crystal	system	theory	density of states within about 0.4 eV of the Fermi energy [states/eV per atom]	spin polarisation of the electronic states near the Fermi level [%]	net spin magnetisation per cell [μ_B]	largest on-site spin moment [μ_B]
B2 cobalt monoaluminide	W_{Al}, site fraction 1/16	DFT-PBEsol	0.595	16.06	2.992	0.231